Computed values

At the HSE06 hybrid DFT level, Bi2OTe2 (space group R-3m) shows a calculated minimum direct band gap of 1.05 eV.

According to time-dependent r2SCAN, tetragonal Re8RuAl2Si3 (space group No. 123) has an energy of the dominant peak in the electron energy-loss spectrum from time-dependent DFT of 26.1 eV.

According to DFT-LDA, tetragonal Os2AlSi (space group No. 123) has a 58.4 nm reflectivity calculated with time-dependent DFT of 35.0 %, a 30.4 nm reflectivity calculated with time-dependent DFT of 0.98 %, a TDDFT absorption depth at 58.4 nm of 7.1 nm and a TDDFT absorption depth at 30.4 nm of 29.8 nm.

According to r2SCAN meta-GGA, trigonal BaMg2Sb2 (space group No. 164) has an optical permittivity ε_opt of 8.75, a lowest optical phonon frequency at Γ of 72 1/cm, a frequency of the highest optical mode at the Γ point (LO–TO splitting included) of 263 1/cm and a mean polar phonon frequency of 113 1/cm.

According to r2SCAN meta-GGA, hexagonal Os2Rh (space group No. 194) has a magnetic moment of 0.0 μB per atom.

At the r2SCAN meta-GGA level, tetragonal SrMnSbF (space group No. 129) shows a heat of formation of -2.1 eV atom⁻¹.

At the the Wannier-Mott model (on r2SCAN's masses and permittivity) level, monoclinic Cu3Ga3Se4S2 (space group No. 5) shows an a_exc (Wannier-Mott) of 57.7 angstrom and an exciton binding energy in the hydrogenic Wannier model of 0.014 eV.

At the DFT (PBEsol) level, rhombohedral Ba2Pt (space group No. 166) shows an electrical resistivity anisotropy ratio (max/min) of 1.22, a phonon contribution to the resistivity at T = 300 K along the best-conducting axis of 21.32 μΩ-cm, a resistivity of a square wire of width 8 nm at 300 K of 63.6 μΩ-cm, a Drude relaxation time at 300 K of 31.9 fs, a plasma frequency (PBEsol) of 2.60 eV and an electron-phonon resistivity at 77 K in the Ziman approximation of 5.22 μΩ-cm.

At the HSE06 hybrid DFT level, In2Te5(I) shows a calculated band gap of 1.4 eV.

According to r2SCAN meta-GGA, RbZnVO4 (space group P31c) has a magnetic moment of 0.0 μB per atom.

According to r2SCAN+rVV10, trigonal PbBi2O6 (space group No. 162) has a principal component of the electric field gradient at the bismuth nucleus of 13.46 10²¹ V/m², an EFG asymmetry parameter η at Bi of 0.00 and a ²⁰⁹Bi quadrupole coupling constant of 137.35 MHz.

When MgCl2 (R-3m) is measured, the cohesive energy is 1032.4 kJ/mol, or 3.5666 eV per atom (298.15 K, atomisation enthalpy at 298 K). When MgCl2 (hexagonal, R-3m) is measured, the density is 2320 kg/m³, or 2.32 g/cm³ (298 K). At the r2SCAN+rVV10 level, orthorhombic MgCl2 (space group No. 58) shows a ρ of 2.48 g/cm3, a decomposition energy ΔE_d (compound minus competing phases) of 18 meV per atom and an E_coh of 3.69 eV atom⁻¹.